DFT results

At the PET-OMATPES, in a cluster expansion on structures that the potential relaxed and DFT didn't level, FePd2Au (P4/mmm) (pair: Au Pd) shows an order–disorder transition temperature from an MLIP-based cluster expansion of 380 K, a temperature of complete disorder from a cluster expansion fitted to a machine-learned potential of 400 K, an antisite fraction at 1000 K from an MLIP-based cluster expansion of 66.4 % and an energy of ordering from the cluster expansion of a machine-learned force field of 19 meV per atom.